[PBEsol] GePb5C2 [Pmm2]: E_f = 0.92 eV per atom
[SevenNet-l3i5 (machine-learned potential)] BaPd2Ge [R-3m]: average volume per atom = 24.4 Å3/atom
[r2SCAN] MgZn2S3 [P31m]: lowest Γ-point phonon frequency excluding acoustic modes (imaginary reported as negative) = 75.59 cm^-1, average lattice thermal conductivity at 300 K = 14.16 W m-1 K-1, in-plane (⊥ c) lattice thermal conductivity at 300 K = 14.02 W m-1 K-1, κ_ph ∥ c at 300 K = 14.46 W m-1 K-1, mean κ_lat of the monoisotopic crystal at T = 300 K = 14.60 W m-1 K-1
[LDA] TiNbWAl [P4mm]: average volume per atom = 15.7 Å3/atom
[PBEsol] MgZnCdSe2Te [P1]: v_t (polycrystal) = 1.880 km/s, θ_D from the mean sound velocity = 208.7 K
[PBEsol] GeSi4C5 [I-4] (remark: without LO-TO splitting): maximum zone-center phonon frequency (no LO-TO splitting) = 843 cm^-1
[r2SCAN] In5GaAs2Bi4 [C2], constrained to the In5GaAs2Sb4 lattice: lowest Γ-point phonon frequency excluding acoustic modes (imaginary reported as negative) = 19.74 cm^-1
[rVV10] AlSeAt [C2/m]: calculated band gap E_g = 1.01 eV